First-principles data

Q: What does harmonic transition-state theory on RPBE//rev-vdW-DF2 give for adsorbed HCOOH → adsorbed HCOO + adsorbed H on Ru(10-15) bearing 2.4 Me-amd ligands per nm² (1.69 nm² cell, Me-amd: N,N'-dimethylacetamidinate) (remark: any barrier to entering the layer is left out)?
A: The base-10 logarithm of the reaction probability per incident gas molecule at 300 °C, if not blocked by the layer is -5.9.

Task: estimate the r2SCAN+rVV10 result for a short-circuited Pt(111)/wurtzite Al0.67Sc0.33N(0001)/Pt(111) capacitor (8 cation planes thick, ordered alloy with zigzag chains of the rarer cation, fcc Pt strained to fit the film, abrupt single-domain model, with W in place of the metal of the electrode's first plane at its top interface, polarized away from the top interface, planes counted from the interface that the polarization points away from) (remark: not checked against measurements).
Answer: mean Bader charge per cation in cation plane 7 2.23 e and mean Bader charge per cation in cation plane 8 2.18 e

Task: estimate the PBEsol ΔSCF on r2SCAN+rVV10 geometries result for a C atom (in CH3AlClO3; bonded to 2 H, O and Al) of the adsorbed product of the step O-AlMeCl* + O3 → O-AlCl(CH2-OOOH)* (earlier: AlMe2Cl monomer binds at O-H and loses Me as CH4) on hydroxylated α-Al2O3(0001) (15.3 bridging OH/nm²) (surface coverage 0.73 nm⁻²) (remark: its lab check passed, but had no case like this; the product may have lower forms).
Answer: C 1s binding energy (referenced to the vacuum level of the adsorbate-free surface, calibrated to one measured line) 288.99 eV

Q: What does ωB97M-V//ωB97X-D3(BJ) give for the reactant complex of the gas-phase reaction Mo(MeCp)(CO)(NO) + Si(CH3)(OSiH3)3 → Mo(Si(OSiH3)3)(MeCp)(CH3)(CO)(NO) (singlet; second reactant: a molecular model of a methyl; surface modeled: a low-k organosilicate) (remark: not checked against measurements)?
A: The enthalpy change from the free reactants at 298 K is -171.0 kJ mol⁻¹.

Q: What does PBEsol on HSE06 geometries give for Al_La-Zr_La in hexagonal La2O3 (P-3m1) (charge 0, spin 1/2, about Cs symmetry, nucleus: La with 7 O at 2.37 to 2.78 Å, 6.43 Å from the atom with the most spin, mean of 2 alike) (remark: hardly checked against measurements for such a metal; this charge is never the stable one; the isotropic part lacks core polarization)?
A: The isotropic HFCC for lanthanum-139 is 10.8 MHz and the b(¹³⁹La) (A∥ = a_iso + 2b) is -0.17 MHz.

Task: estimate the B3LYP-D4/C-PCM result for the first saddle point along the reaction coordinate for Si–O cleavage by H2F3⁻ in water (SiO2 modeled as a Si(OSiH3)(OH)F-OSiH3 cluster) (3 further explicit waters, etchant at 1 mol/L, associative path; at this point: Si-F forms).
Answer: silicon–oxygen separation along the bond to the leaving group 1.622 Å, absolute value of the imaginary frequency 143 1/cm, Si···F distance for the bond being formed 2.225 Å and ∠(incoming group···central atom–leaving group) 82 °

Task: estimate the HSE06 on r2SCAN geometries result for an O vacancy holding one H (charge 0; as H on metal; the missing O was bonded to 2 In and 1 Zn; nearest metals Zn at 2.0 Å, In at 2.1 Å, In at 2.6 Å, Zn at 2.8 Å and Zn at 3.0 Å) in amorphous In-Zn-O with In:Zn = 1:5 (remark: not checked against measurements; a learned potential made the glass; it may ionize in a larger cell; this form is never the stable one in HSE06).
Answer: square root of the second central moment of the full EPR spectrum due to In, Ga and H hyperfine interactions 281.1 mT, standard deviation σ of the entire In, Ga and H hyperfine pattern in ESR after removing the nucleus with the largest contribution 9.7 mT and effective fraction of the ~150-atom cell over which the spin is delocalised (participation ratio) 0.054

Q: What does rev-vdW-DF2 give for the transition state for diffusion of Cl into the Si-terminated hexagonal MoSi2(10-11) surface (Cl coverage 1.4 × 10¹⁴ cm⁻², lowest-energy adsorption site ↔ lowest-energy subsurface site no deeper than 2.15 Å) (remark: the saddle leads to a state with a displaced host atom)?
A: The wavenumber ν̃ of the lower of two localised Cl modes across the path in a static lattice is 386 1/cm and the Cl local vibrational mode (LVM) frequency, higher of two normal to the migration path, host frozen is 434 1/cm.

Q: What does r2SCAN+rVV10 give for the reaction NH2* → NH* + H* (decomposition of an adsorbed fragment; the group's H moves to a surface Ge atom that is two bonds from its site, and its N atom bonds to a surface Ge atom that is bonded to its site) at the two atoms of one dimer (Si-NH2 and Si-H) on otherwise uncovered Si0.5Ge0.5(001)-2×1, commensurate with the silicon lattice at −2.0% strain (A = 2.36 nm² per surface cell) (remark: a state with two lone dangling bonds may have a lower, spin-polarized form; one random arrangement of the alloy; the reference surface relaxed to a lower form)?
A: The interatomic distance of the newly created H-Ge bond in the reaction product is 1.55 Å and the interatomic distance of the newly created N-Ge bond in the reaction product is 1.97 Å.

Q: What does r2SCAN+rVV10 give for Hf0.5Zr0.5O2 in the polar orthorhombic (Pca2₁) phase with anion-site N (3.12%) and compensating vacancies on 1.56% of the O sites (epitaxially strained to the (111) plane of the polar phase at +2% biaxial strain, in its own lowest-energy orientation, single Hf16Zr16O61N2 SQS) (remark: not checked against measurements)?
A: The total energy relative to the ferroelectric orthorhombic (Pca2_1) film is 0.0 meV per formula unit.

Q: What does r2SCAN+rVV10//rev-vdW-DF2 give for the transfer of one oxygen atom from HCHO* to the surface, leaving CH2*, on Mo(110) initially covered with 2.3 EtCp groups/nm² (in-plane cell area 1.75 nm²) (remark: not checked against measurements)?
A: The reaction energy with each species adsorbed separately is -1.69 eV.

Q: What does HSE give for Ni on B's site in BN (F-43m) (charge -1, spin 1, about Cs symmetry, nucleus: B with 4 N at 1.49 to 1.59 Å, 2.56 Å from the atom with the most spin) (remark: in a test radical the isotropic part was over 25% off the all-electron value)?
A: The smallest-magnitude principal value of the ¹¹B hyperfine tensor is 2.48 MHz, the intermediate-magnitude principal value of the ¹¹B hyperfine tensor is 2.72 MHz, the boron-11 HFC principal value (largest in magnitude) is 6.53 MHz and the part of the ¹¹B hyperfine constant a_iso due to core-electron spin polarization is -0.14 MHz.

Task: estimate the ωB97M-V//ωB97X-D3(BJ) result for the product complex (PC) for the ligand exchange GaF3(g) + SiH2I2(g) → GaF2I(g) + SiH2FI(g) (singlet state) (remark: not checked against measurements).
Answer: enthalpy change from the free reactants at 298 K -161.0 kJ mol⁻¹

Task: estimate the ωB97X-D3(BJ) result for the gas-phase reaction Hf(CH3)2Cp2 + Si(OH)3(Si(OH)3) → Hf(Si(OH)3)(CH3)2Cp + Si(OH)3(cyclo[CHCHCHCHCH]) (second reactant: a molecular model of an oxygen vacancy, which is an Si-Si bond; surface modeled: silica) (remark: the new group bends back onto the metal, which a surface may not allow).
Answer: newly formed Hf–Si bond distance in product 1 2.68 Å, Mayer bond order between the newly bonded Hf and Si atoms in the first product 0.78 and partial atomic charge (Hirshfeld) on Hf in product 1 0.55 e

Q: What does r2SCAN+rVV10 give for Ge_1 on Ag(111) (remark: this method missed its lab check on barriers)?
A: The activation energy for adatom hopping along the easiest direction is 0.078 eV and the surface exchange barrier is 0.756 eV.

Q: What does CCSD(T)//ωB97X-D3(BJ) give for the oxidative addition reaction RhCl(CO) + Cl2 → RhCl3(CO) in the gas phase (remark: the same calculation in ωB97M-V missed its lab check on transition metals' reaction enthalpies)?
A: The enthalpy change from reactants to products at 298 K is -214.1 kJ mol⁻¹.

Task: estimate the r²SCAN result for an O dangling bond (backed by one Ge) with added H near the interface of GeO2 on Ge(110) (within non-crystalline GeO2, 1.6 Å from interface no. 1) (remark: one site in one model; the defect moves or rebonds away from this site; its rebonding leaves an atom further out short of a bond; a lower structure may be missing; not checked against measurements).
Answer: binding energy of H relative to an interstitial H 5.6 Å into the amorphous GeO2, E_F at the valence-band maximum of Ge (positive = bound) 1.58 eV, E_bind(H) referenced to H interstitial 5.6 Å deep in a-GeO2, E_F = (E_V + E_C)/2 of Ge, positive for binding 1.71 eV and H passivation (binding) energy vs. interstitial H at 5.6 Å depth in amorphous GeO2, E_C − E_F = 0 in Ge, positive if bound 1.85 eV

Q: What does PBEsol on rescaled r2SCAN geometries give for the Cl-O pair (Cl off-centre on a vacant Ir site and O off-centre on a vacant Ir site) in Ir (Fm-3m) (108-site supercell, 2.48 Å apart, on lattice sites 2.72 Å apart, sharing no host neighbours, Cl beside 3 Ir, O beside 3 Ir) (remark: the same calculation in r2SCAN missed its lab check on indium's pairs in Cu and Ag; may include binding to the vacancies beside the guests; the interaction reaches far, so further shells and periodic images may matter)?
A: The E_b (positive if bound) is 1.348 eV.

Q: What does HSE06 on r2SCAN geometries give for an H atom (neighbours Ga at 1.57 Å (which has 4 O); nearest O at 2.45 and 2.49 Å) at an O vacancy with one H 2.9 Å away (charge 0; as H on metal; the missing O was bonded to 3 Ga; the metals nearest to the vacant site are Ga at 1.7 Å, Ga at 1.8 Å, Ga at 2.2 Å, Ga at 3.4 Å and Ga at 3.4 Å) in amorphous Ga-Zn-O with Ga:Zn = 5:1 (remark: a learned potential made the glass; this form is never the stable one in HSE06)?
A: The s-orbital spin population in the atom's PAW sphere is 0.003 electrons.

Task: estimate the HSE06 ΔSCF on r2SCAN+rVV10 geometries result for a Sn atom (in C5H15N2O3Sn; bonded to O and 2 N, and to O of the surface) of the adsorbed product of the step O-SnMe(NMe2)2* + O3 → O-Sn(NMe2)2(OOOMe)* (earlier: SnMe(NMe2)3 binds at O-H and loses NMe2 as HNMe2) on α-cristobalite SiO2(101) with 4.9 single silanols per nm² (coverage 0.61 per nm²) (remark: not checked against measurements; the product may have lower forms).
Answer: core-level Sn 3d5/2 binding-energy shift (relative to Sn bonded to 3 N and C in gaseous SnMe(NMe2)3) 1.65 eV

Task: estimate the PBEsol on rescaled r2SCAN geometries result for the V_Ti–I complex in orthorhombic SiTi (Pnma) (I coordinated by 6 Si and 4 Ti, host Si displaced from the lattice sites) (remark: not checked against measurements; the lowest interstitial has a host atom off its site, which may take a high barrier to reach; in the undisturbed crystal it would dissolve less, bind to vacancies much more strongly and perhaps move faster; the small cell strains the interstitial, raising its energy).
Answer: interstitial I–vacancy binding energy without zero-point correction (positive = attractive) 5.37 eV and E_b(I–vacancy) for interstitial I (positive = bound, incl. r²SCAN ZPE) 5.37 eV

Task: estimate the RPBE result for interstitial boron at the metastable variant of the coincidence interface of θ-phase CuAl2(001) with Al termination and TaN(0001) with the WC structure and Ta termination (area per solute 1.08 nm², supercell with 3:15 surface cells, rotation angle 15°, in-plane strains in TaN of 0.1% and -3.7%) (remark: the same calculation in r2SCAN missed its lab check; an idealized interface, with no sites tried inside the TaN; the clean interface may be only metastable; the fracture surfaces are metastable; the conductor would break within itself first).
Answer: Rice-Wang change in work of separation per solute atom, solute on the CuAl2 fracture surface (negative if embrittling) 0.52 eV

Task: estimate the PBEsol on r2SCAN geometries result for an additional beryllium atom in the amorphous Ru50Ta50 matrix (inserted into the largest voids, then relaxed, average over sites) (remark: the same calculation in r2SCAN missed its lab check; a learned potential made the glass; single hops understate the barrier to diffusion).
Answer: activation energy of the lowest-barrier elementary jump 1.26 eV

Task: estimate the TASK result for an O dangling bond (backed by one Si) near the interface of amorphous SiO2 on monolayer MoS2 (2.4 Å into the amorphous SiO2 from interface 2) (remark: one site in one model; shallow levels aren't counted).
Answer: stable charge state with the Fermi level at the VBM of monolayer MoS2 0.00 e and stable defect charge at E_C − E_F = 0 in 1L MoS2 -1 e

Task: estimate the RPBE//rev-vdW-DF2 result for the reaction SiH4* → SiH3* + H* on Si-terminated NiSi2(111) precovered with 13.0 Ni per nm² (1.15 nm² cell) (remark: not checked against measurements).
Answer: reaction energy with each species adsorbed separately -0.31 eV

Task: estimate the r²SCAN result for N on O's site near the interface of monoclinic HfO2(001) on amorphous SiO2 (0.5 Å into the monoclinic HfO2 from interface 2, at a site bonded to 2 Hf + 1 Si, Fermi level at the VBM of monoclinic HfO2, against N2 molecules and O2 molecules) (remark: one site in one model; not checked against measurements).
Answer: formation energy (q = +2) 4.58 eV, formation energy (q = +1) 4.88 eV, formation energy (q = 0) 4.98 eV and formation energy (q = -1) 6.44 eV

Task: estimate the DD-PBE0 on HSE06 geometries result for Cl on O's site next to Ge on Zr's site in monoclinic ZrO2 (P21/c) (charge 0, spin 1/2, on the O site with 3 Zr at a mean 2.09 Å, about C1 symmetry, nucleus: Cl with 1 Ge at 2.43 Å, 2 Zr at 2.44 to 2.53 Å and 2 O at 2.71 to 2.72 Å, part of the defect, 2.43 Å from the atom with the most spin) (remark: this charge is never the stable one; the isotropic part lacks core polarization).
Answer: Fermi contact term for ³⁵Cl 93.5 MHz and anisotropic HFCC b for ³⁵Cl (A∥ = a_iso + 2b) 13.2 MHz

Task: estimate the r²SCAN result for substitutional platinum on an niobium site in a-NbN (averaged over sites) (remark: a learned potential made the glass).
Answer: Pt Bader charge -0.55 e, Bader region volume of the Pt atom 19.8 Å^3, magnetic moment on Pt 0 μB and nearest-neighbour distance from Pt 2.22 Å

Q: What does r2SCAN+rVV10 give for a Si atom (in C4H12NSi; bonded to 2 H and N, and to O of the surface) of the adsorbed product of the step O-H* + SiH2(NEt2)2 → O-SiH2(NEt2)* + HNEt2 on Si(100)-2×1 surface saturated with H–Si–Si–OH dimers, all oriented the same way within a row (surface coverage 0.85 nm⁻²) (remark: the surface is metastable, as it has a lower form; the product may have lower forms)?
A: The shortest Si-H bond distance is 1.48 Å, the Si-H bond length (max) is 1.49 Å, the r(Si-N) is 1.75 Å, the adsorbate–substrate bond distance d(Si–O) is 1.63 Å and the vertical position with respect to the top non-H surface atom prior to adsorption is 0.9 Å.

Task: estimate the TASK on r2SCAN geometries result for Si3Ge in the P-4m2 structure with 2.08% substitution of Si by Pb (7.5×10²⁰ cm⁻³) (ordered-alloy crystal, periodically repeated neutral dopant, C2v site next to 2 Si and 2 Ge, fixed undoped r2SCAN cell, no spin–orbit coupling) (remark: not checked against measurements; another form is close in energy, and other methods may prefer it).
Answer: impurity scattering potential for electrons (rms matrix element times cell volume) at q = 0.57 Å⁻¹ and 0.21 eV from the conduction band edge 58 eV Å³

Q: What does HSE give for O-vacancy defect near the interface between Al2O3 and In0.5Ga0.5As(110) (0.8 Å into the amorphous Al2O3 from interface 2, the lower (110) face of In0.5Ga0.5As against Al2O3, at a site bonded to 2 Al + 1 Ga, Fermi level at the VBM of In0.5Ga0.5As, against O2 molecules) (remark: one site in one model; includes a wider rearrangement of the stack; not checked against measurements)?
A: The formation energy (q = 0) is 5.74 eV and the formation energy (q = -1) is 6.41 eV.

Q: What does collision-limit rate theory on ωB97M-V//ωB97X-D3(BJ) give for the vapor-phase ligand metathesis of GaH2(C2H5) with AlH3 giving GaH3 and AlH2(C2H5) (remark: not checked against measurements; no saddle was found, and the real rate may be far lower; the pair may be trapped as a complex)?
A: The log10 of an upper limit on the reaction probability per collision at 300 °C in the high-pressure limit is -0.1 and the log10 of an upper limit on the reaction probability per collision at 400 °C in the high-pressure limit is -0.1.